DFT results

Task: estimate the r²SCAN result for the In4GeSe4 (1 1 1) surface in Pa-3, #205.
Answer: work function 5.46 eV